Calculations on Bi2Cs5Pt (R-3m) with r²SCAN+rVV10 yield a plasma frequency of 0.42 eV, a rms Fermi velocity of 0.89 ×10⁵ m/s, a resistivity times mean free path of 255 ×10⁻¹⁶ Ω m², a lowest plasma frequency of 0.28 eV, a highest plasma frequency of 0.48 eV and a resistivity times mean free path along best axis of 204 ×10⁻¹⁶ Ω m².
Calculations on N2OZr2 (P1) with r2SCAN yield a bulk over shear modulus of 2.14, a longitudinal sound speed of 7.75 km/s, a transverse sound speed of 4.16 km/s, a mean sound speed of 4.64 km/s, a Debye temperature of 587 K and a minimum lattice thermal conductivity of 1.6 W/(m K).
With HSE06, we obtain for Cl4CsCuK (P21/m) a calculated band gap of 2.5 eV.
Calculations on CuMn3O8 (R-3m) with r²SCAN+U+rVV10 yield a magnetisation of 0.75 T and a spin polarisation at Fermi level of -67 %.
Calculations on RaCo(SO4)2 (P-1) with r²SCAN+U yield a hole mass (at 4° from b) of 20 m_e.
With r2SCAN, we obtain for TiTa3Mo2 (P4/mmm) a reflectance (450 nm) of 51 %, a reflectance (550 nm) of 53 %, a reflectance (633 nm) of 58 % and a reflectance (650 nm) of 57 %.
With r²SCAN+rVV10, we obtain for Cl4HfI2In2 (C2/m) an electrons per atom (filled shells, In 5s) of 2.0, a band centre from the valence band top (filled shells, In 5s) of -2.36 eV, an electrons per atom (filled shells, In 5p) of 0.8, an electrons per atom (filled shells, Hf 5d) of 2.5, an electrons per atom (filled shells, I 5p) of 5.2 and a band centre from the valence band top (filled shells, I 5p) of -1.61 eV.
Calculations on CrLiS2 (P-3m1) with r2SCAN yield an electron density of states mass of 4.1 m_e, an effective density of conduction states at 300 K of 2.1e+20 per cm³, a distance to the next conduction band of its spin of 0.12 eV, a hole mass of 3.7 m_e, a hole density of states mass of 7.9 m_e and an effective density of valence states at 300 K of 5.5e+20 per cm³.